First-principles data

amorphous multicomponent oxide with In, Ga and Zn cations in a mole ratio of 1:2:1, O atom (bonded to 1 In and 2 Ga; to 1 In, 2 Ga and 1 Zn without the defect; 2.12 Å from the defect) at an O vacancy holding one H (charge +1; as H on metal; the missing O was bonded to 1 In and 2 Ga; nearest metals Ga at 1.8 Å, Ga at 2.2 Å, In at 3.3 Å, In at 3.4 Å and Ga at 3.5 Å) by HSE06 on r2SCAN geometries (remark: such values missed their lab check; a learned potential made the glass) => quadrupole coupling C_Q of ¹⁷O -4.09 MHz
monoclinic O₂Zr (P2₁/c), palladium atom occupying a zirconium lattice site, charge +2, spin 1, about C1 symmetry, nucleus: Pd with 6 O at 1.94 to 2.10 Å, part of the defect, 1.99 Å from the atom with the most spin by HSE (remark: transition-metal guests' couplings missed their lab check; a lower, rearranged state exists; the orbital term is left out, and may be large) => axial ¹⁰⁵Pd hyperfine coupling b (A∥ = a + 2b) 2.07 MHz
F-terminated Si(100)-(2×1) (one F per dimer atom), C atom (bonded to 3 H and Al; C-Al 1.97 Å; one of 2 alike) of intact adsorbed AlMe3, surface concentration Γ = 0.85 nm⁻² by PBEsol ΔSCF on r2SCAN+rVV10 geometries (remark: not checked against measurements; at best metastable, as a reacted form is lower) => core-level C 1s binding-energy shift (relative to C bonded to 3 H and Al in gaseous AlMe3) -1.29 eV
hexagonal La₂O₃, copper atom occupying a lanthanum lattice site, charge +2, spin 1, about C1 symmetry, nucleus: O with 3 La at 2.28 to 2.36 Å, 3.23 Å from the atom with the most spin by r2SCAN on HSE06 geometries (remark: a lower, rearranged state exists) => quadrupole coupling eQVzz/h of ¹⁷O -2.30 MHz, net spin on the atom (in its Voronoi cell) 0.091 electrons
β-N₄Si₃, lead atom occupying a silicon lattice site, charge -1, spin 1/2, about Cs symmetry, nucleus: N with 2 Si at 1.66 Å and 1 Pb at 2.12 Å, 2.12 Å from the atom with the most spin by HSE (remark: this charge is never the stable one) => isotropic ¹⁴N hyperfine coupling a 54.1 MHz, axial ¹⁴N hyperfine coupling b (A∥ = a + 2b) 5.61 MHz, quadrupole coupling eQVzz/h of ¹⁴N -2.10 MHz, field-gradient asymmetry η 0.08, net spin on the atom (in its Voronoi cell) 0.113 electrons, net s spin on the atom (in its PAW sphere) 0.018 electrons
glassy Ga₂O₃, Ga atom (bonded to 6 O; 3.85 Å from the defect) at interstitial H (charge -1; as H on metal; nearest metals Ga at 1.7 Å, Ga at 1.9 Å, Ga at 2.8 Å, Ga at 3.2 Å and Ga at 3.3 Å) by LAK on r2SCAN geometries (remark: such values missed their lab check; a learned potential made the glass; usually not the lowest form at this charge) => quadrupole coupling C_Q of ⁷¹Ga 19.9 MHz
α-cristobalite SiO₂(101) with a single-silanol density of 4.9 nm⁻², band of the Si-O stretch of OH bonded to Si (mixed with the bend of OH bonded to Si; motion of the slab's own bonds; 6 modes per cell) at the reacting site before the step O-H* + HfCp2Me2 → O-Hf(C5H5)2Me* + CH4, cell covering 1.6 square nanometres by rev-vdW-DF2 (remark: not checked against measurements) => infrared intensity (per cell, field normal to the surface) 400 km/mol
HfO₂(001) (monoclinic, clean surface), C atom (bonded to H and 3 F) of intact adsorbed CHF3, surface concentration Γ = 0.95 nm⁻² by HSE06 ΔSCF on r2SCAN+rVV10 geometries (remark: not checked against measurements; the surface is metastable, as it has a lower form; a bond of the surface opens; less sure, as electrons probably drifted into a level that the hole pulls down) => core-level C 1s binding-energy shift (relative to C bonded to H and 3 F in gaseous CHF3) 0.15 eV
Ta(NMe2)5 adsorbed on bare GaN(10-10), associative (non-dissociative) adsorption at 0.55 nm⁻² by r2SCAN+rVV10 (remark: at best metastable, as a reacted form is lower in r2SCAN+rVV10) => net Bader charge on the adsorbate 0.13 e, vacuum level shift on adsorption -1.13 eV
N₂H₄ on EtCp-precovered Rh(211) (1.7 EtCp/nm²), 1.78 nm² of surface per periodic cell by optB88-vdW//rev-vdW-DF2 (remark: the same calculation in rev-vdW-DF2 missed its lab check on clean surfaces; the clean surface's cell may differ in width) => change in adsorption energy from the clean surface (positive if weaker) 0.31 eV
uncovered (111) face of silver, N atom (in H3N2; bonded to 2 H and N, and to Ag of the surface) of the adsorbed product of the step N2H4 → NHNH2* + H* (N2H4 dissociates at a bond to H), surface concentration Γ = 0.87 nm⁻² by PBEsol ΔSCF on r2SCAN+rVV10 geometries (remark: the product may have lower forms) => core-level N 1s binding energy (from the Fermi level, calibrated to one measured line) 399.90 eV
amorphous ternary oxide containing gallium and zinc in a mole ratio of 2 to 1, O atom (bonded to 2 Ga and 1 Zn; 2.75 Å from the defect) (the higher in coupling of 2 such) at an O vacancy (charge 0; the missing O was bonded to 3 Ga; nearest metals Ga at 1.4 Å, Ga at 1.6 Å, Ga at 2.0 Å, Zn at 3.4 Å and Ga at 3.5 Å) by HSE06 on r2SCAN geometries (remark: such values missed their lab check; a learned potential made the glass) => quadrupole coupling C_Q of ¹⁷O 5.72 MHz
product complex of the gas-phase ligand exchange Co(acac)2 + SiH(CH3)3 → CoH(acac) + Si(CH3)3(OC(CH3)(CHC(CH3)(O))), quartet; acac: acetylacetonate by PBE0-D3(BJ)//ωB97X-D3(BJ) (remark: not checked against measurements) => enthalpy at 298 K relative to the separated reactants 58.2 kJ/mol
CoSi₂ (Fm3̄m), freestanding 1.13-nm-thick (110)-oriented thin film, 6 atomic layers thick, top surface covered by an ordered hydrogen overlayer at 5 atoms nm⁻² by RPBE on rescaled r2SCAN geometries (remark: this method missed its lab check on elements' work functions) => work function (mean of the top and bottom faces) 4.74 eV
amorphous ternary oxide containing gallium and zinc in a mole ratio of 1 to 1, O atom (neighbours Zn at 1.90 Å (which has 5 O), Zn at 1.94 Å (4 O), Zn at 1.95 Å (4 O)), pristine, quenched model 5, 1 eV broadening, energies calibrated against the measured ZnO peak by LAK with a full core hole on r2SCAN geometries (remark: such values missed their lab check; a learned potential made the glass) => onset of the O K-edge absorption (where the cross-section reaches 0.25 Mb) 531.54 eV, centroid of the O K-edge absorption (over 528 to 548 eV) 538.38 eV, peak energy of the O K-edge absorption (1st of 4 peaks) 534.5 eV, peak energy of the O K-edge absorption (2nd of 4 peaks) 537.4 eV, peak energy of the O K-edge absorption (3rd of 4 peaks) 540.3 eV, peak energy of the O K-edge absorption (4th of 4 peaks) 544.0 eV
H diffusion along the (112̄3)[11̄00] symmetric tilt grain boundary in hcp Ru by GGA-PBEsol (remark: the same calculation in r2SCAN missed its lab check) => segregation energy from its most stable site in bulk Ru (negative if bound) -0.25 eV
amorphous ternary oxide containing indium and zinc in a mole ratio of 1 to 5, Zn atom (bonded to 4 O and 1 H; to 4 O without the defect; 2.05 Å from the defect) at interstitial H (charge -1; as H on metal; nearest metals Zn at 1.6 Å, Zn at 1.9 Å, Zn at 2.1 Å, Zn at 3.0 Å and Zn at 3.1 Å) by HSE06 on r2SCAN geometries (remark: such values missed their lab check; a learned potential made the glass; usually not the lowest form at this charge) => quadrupole coupling C_Q of ⁶⁷Zn -13.8 MHz
bilayer of PtSSe (Se-Pt-S from the bottom) on PtSe₂ in AbC CaB stacking, bottom-up stacking notation, uppercase anions, strained into a commensurate 1×1 cell by HSE06-D3(BJ) on r2SCAN+rVV10 geometries (remark: not checked against measurements) => electrostatic potential step (vacuum above minus below) -758.2 mV
the reaction CH3C(CH3)OH* → CH3C(CH3)O* + H* on Pt(111) by optB88-vdW//rev-vdW-DF2 (remark: the same calculation in rev-vdW-DF2 missed its lab check) => activation barrier from the adsorbed reactant 0.79 eV
wurtzite GaN with Sr on 25% of the cation sites and Ti on 25% of the cation sites, stress-free, one quasi-random Ga24Sr12Ti12N48 cell by HSE (remark: not checked against measurements) => electromechanical coupling kt² 4.2 %
N₅Ta₄ (I4/m), iridium atom occupying a nitrogen lattice site, most stable of the symmetry-inequivalent sites by RPBE on r2SCAN geometries (remark: not checked against measurements) => solution energy (against bulk Ir and N2) 3.58 eV
short-circuited TiN(111)/Al₀.₆₇Sc₀.₃₃N(0001)/TiN(111) capacitor with a wurtzite film and Ti-terminated electrodes, 8 cation planes thick, ordered alloy with zigzag chains of the rarer cation, rock-salt TiN strained to fit the film, abrupt single-domain model, with Hf in place of all the outermost cations at its top interface, polarized toward the top interface, at the interface that the polarization points away from by r2SCAN+rVV10 (remark: not checked against measurements; the electrode is strained by up to 5.6%) => distance from the film's outermost cations to the electrode's first plane 2.46 Å, buckling of the electrode's first plane 0.08 Å, Bader charge of the nearer half of the electrode 5.76 e/nm², mean Bader charge of the film's outermost N -2.18 e, greatest height of the film's N beyond its outermost cations 0.85 Å
h-BN, pair made of a carbon atom occupying a boron lattice site and a nitrogen vacancy, at the measured lattice, charge +1, spin 1/2, about C2v symmetry, nucleus: B with 3 N at 1.42 to 1.48 Å, 2.42 Å from the atom with the most spin, mean of 2 alike by r2SCAN on HSE06 geometries (remark: in a test radical the isotropic part was over 25% off the all-electron value) => isotropic ¹¹B hyperfine coupling a 28.8 MHz, axial ¹¹B hyperfine coupling b (A∥ = a + 2b) 3.25 MHz
gas-phase dissociation AsCl2(OiPr) → AsCl(OiPr) + Cl by ωB97M-V//ωB97X-D3(BJ) (remark: not checked against measurements) => bond dissociation energy at 0 K 3.41 eV
4H-CSi, silver atom occupying a silicon lattice site, 4H, +1 charge state, spin-1, on the h site of Si, approximate C1 symmetry by r2SCAN on HSE06 geometries => net spin on all the Ag atoms 0.29 electrons, net spin on all the C atoms 1.59 electrons, net spin on all the Si atoms 0.12 electrons
RuTi (Pm3̄m), cleavage fracture on (111) planes by r²SCAN (remark: this method missed its lab check; r2SCAN probably overstates the clean faces' magnetism; leaves out plastic flow and lattice trapping) => Griffith mode-I fracture toughness 1.41 MPa m^0.5
Cr at the Σ5 (001) twist grain boundary in bcc Mo, most stable site, one solute atom per 0.99 nm² by r²SCAN => shortest Cr-Mo distance from the solute 2.46 Å, Bader charge of the Cr solute 0.21 e, Hirshfeld magnetic moment of the Cr solute 1.44 μB, Voronoi volume of the Cr solute 15.0 Å³
amorphous In-Ga-Zn oxide (In:Ga:Zn = 10:1:1), O atom (bonded to 4 In; 3.87 Å from the defect) at an O vacancy holding one H (charge -1; as H on metal; the missing O was bonded to 4 In; nearest metals In at 2.0 Å, In at 2.5 Å, In at 2.5 Å, Ga at 2.7 Å and In at 3.2 Å) by LAK on r2SCAN geometries (remark: such values missed their lab check; a learned potential made the glass; it may ionize in a larger cell; metals trap two of the electrons, and in HSE06 such forms are almost never as stable as charge +1; includes a lasting rearrangement of the glass) => quadrupole coupling C_Q of ¹⁷O -3.64 MHz
GaSb (F4̄3m), Sb recoil, site with 4 Ga first neighbours, 144-atom cell, 0 K by r2SCAN molecular dynamics (remark: not checked against measurements) => mean threshold displacement energy (for any lasting damage, over 6 random directions) 13.6 eV, lowest threshold displacement energy (for any lasting damage, of 10 directions tried) 7.93 eV, mean threshold displacement energy (for a Frenkel pair, not necessarily of the struck atom, over 6 random directions) 14.7 eV, lowest threshold displacement energy (for a Frenkel pair, not necessarily of the struck atom, of 10 directions tried) 7.93 eV
short-circuited ZrB₂(0001)/ZrO₂(001)/ZrB₂(0001) capacitor with a polar Pca2_1 film and Zr-terminated electrodes, 8-cation-layer monodomain film, abrupt interfaces, AlB₂-type ZrB₂ electrodes strained to match, cubic fluorite as the polarization reference by LDA on r2SCAN+rVV10 geometries (remark: not checked against measurements; the film became distorted at an interface) => out-of-plane electric field in the film (negative if it opposes the polarization) -2.4 MV/cm
Hf(HCl)Cp(NH)Cl adsorbed on Hf/N-terminated HfN(100) by RPBE//rev-vdW-DF2 (remark: the same calculation in rev-vdW-DF2 missed its lab check; some starts fell apart, so it may be short-lived) => formation energy (against Hf(s), CH4(g), HCl(g), NH3(g) and H2(g)) 3.45 eV
SiO2 on Si0.75Ge0.25(110) strained to Si, added F atom (bonded to 1 Si at 1.62 Å; 0.3 Å into the amorphous SiO2 from the interface) at a Si dangling bond (backed by three Si, a centre of the Pb family) with added F (charge 0; 0.3 Å into the Si0.75Ge0.25 from the interface) in a stack by HSE06 ΔSCF (remark: atoms' shifts narrowly missed their lab check; one small model of the interface) => core-level F 1s binding energy (from the valence band maximum of Si0.75Ge0.25, calibrated to one measured line) 685.10 eV